crystal & space group & system & functional & result \\
\hline
Sn4Na8O11 & #1 & 119Sn Mössbauer spectrum & DFT (r2SCAN) & average Mössbauer isomer shift (IS) referenced to CaSnO3 or SnO2 0.60 mm/s \\
Ti7Zr5O24 & #3 & - & r2SCAN shifted to the HSE06 gap & real part of the refractive index for E ∥ b at 589 nm 2.23; refractive index at 589 nm at 16° to the c axis 2.35; refractive index for 589 nm light polarised at an angle of 19° to the a-axis 2.39 \\
In8ZnMg2 & #123 & - & DFT (r2SCAN) & stiffness matrix element C11 60.3 GPa; stiffness matrix element C12 36.4 GPa; stiffness matrix element C13 38.1 GPa; stiffness matrix element C33 59.9 GPa; stiffness matrix element C44 3.5 GPa; stiffness matrix element C66 12.0 GPa \\
AgY4Se3 & #65 & - & DFT (r2SCAN) & distance between the nearest silver and yttrium atoms 2.90 Å; distance between the nearest yttrium and selenium atoms 2.90 Å \\
PtTa2S6 & #12 & - & r2SCAN+rVV10 & orbital-resolved DOS at E_F for Pt 5d (eV⁻¹ per Pt atom) 0.10; orbital-resolved DOS at E_F for Ta 5d (eV⁻¹ per Ta atom) 0.23; orbital-resolved DOS at E_F for S 3p (eV⁻¹ per S atom) 0.058 \\
Al6CuSi2 & #189 & - & DFT (r2SCAN) & Drude plasma energy ħΩ_p 6.69 eV; r.m.s. Fermi speed 8.96 ×10⁵ m/s; ρ_0λ product 10.7 ×10⁻¹⁶ Ω m²; lowest Drude plasma frequency 6.06 eV; ω_p,max 7.80 eV; resistivity × MFP along the best axis 8.44 ×10⁻¹⁶ Ω m² \\
AuY2Ge & #38 & - & DFT (r2SCAN) & Drude plasma energy ħΩ_p 2.76 eV; r.m.s. Fermi speed 4.77 ×10⁵ m/s; ρ_0λ product 32.4 ×10⁻¹⁶ Ω m²; lowest Drude plasma frequency 1.88 eV; ω_p,max 3.95 eV; resistivity × MFP along the best axis 17.5 ×10⁻¹⁶ Ω m² \\
C14H20Cl2N4O4 & P-1 & - & r2SCAN+rVV10 & band gap pressure coefficient -62.3 meV/GPa; calculated slope of E_g versus the natural logarithm of volume 0.74 eV; calculated dE_g^dir/d ln V 0.88 eV; bulk modulus −V(∂P/∂V) 11.9 GPa \\
Ca2CoAl4Ge2 & I4/mmm & - & DFT (r2SCAN) & mean Ca Bader volume 14.4 Å3; mean Co Bader volume 31.6 Å3; mean Al Bader volume 9.2 Å3; mean Ge Bader volume 36.1 Å3 \\
LaPdZnSi2 & I-4m2 & - & DFT (r2SCAN) & bulk modulus B 113 GPa \\
SnCeK2Te4 & #10 & - & r2SCAN+rVV10 & magnetic polarization J 0.037 T; spin polarization ratio at the Fermi level 55 % \\
Ni7SiAs2P2 & #139 & - & DFT (r2SCAN) & R(450 nm) 59 %; R(550 nm) 66 %; R(633 nm) 66 %; R(650 nm) 67 % \\
MnZrF6 & C2/m & - & r2SCAN+U+rVV10 & electron effective mass m* 4.40 m0 \\
12R-FeLiRb2F6 & - & - & r2SCAN+U & modulus of rigidity 25.1 GPa; Young's modulus 63.6 GPa; Poisson's coefficient ν 0.27; volumetric mass density 4.05 g/cm³; bulk modulus −V(∂P/∂V) 45.7 GPa; universal anisotropy 0.25 \\
Sr2CmO4 & Pbam & - & DFT (r2SCAN) & enthalpy of formation -3.05 eV atom⁻¹ \\
PdY2La & #123 & - & DFT (r2SCAN) & hyperbolic window width 0.00 eV; average interband contribution to Im(ε) in the 800–2500 nm range 39 \\